Tl₂MgHfSe₄ [No. 15] | r2SCAN+rVV10 | effective mass of electrons 0.82 m0
CaMn₂As₂ [No. 194] | DFT-r2SCAN | effective mass of electrons 0.91 m0
Ge4As3P5 [Cm] | DFT-r2SCAN | effective mass of electrons 0.69 m0
LiGeBr₃ [No. 161] | r2SCAN+rVV10 | effective mass of electrons 0.98 m0
BiSbBr₂ [No. 12] | r2SCAN+rVV10 | effective mass of electrons 0.32 m0
Zn₂As₂O₇ (zinc pyroarsenate) [No. 12] | DFT-r2SCAN | effective mass of electrons 0.32 m0
LiBiTe₂ [No. 166] | DFT-r2SCAN | effective mass of electrons 0.24 m0
BaGaSbO [P63mc] | DFT-r2SCAN | effective mass of electrons 0.11 m0
HgWO₄ (mercuric tungstate) [No. 141] | DFT-r2SCAN | effective mass of electrons 1.65 m0
InAl3P4 [R3m] | r2SCAN+rVV10 | effective mass of electrons 0.35 m0
LuSbO₄ [No. 88] | DFT-r2SCAN | effective mass of electrons 0.39 m0
HfZr₂I₂Br₄ [No. 8] | DFT-r2SCAN | effective mass of electrons 0.68 m0
alpha-SnSe [Pnma] | DFT-r2SCAN | effective mass of electrons 0.19 m0
Ba₂FeTaO₆ (barium iron tantalate) [No. 123] | DFT-r2SCAN | effective mass of electrons 0.47 m0
Ga2SiO5 [P-1] | DFT-r2SCAN | effective mass of electrons 0.36 m0
AgCuI₂ [No. 49] | DFT-r2SCAN | effective mass of electrons 0.25 m0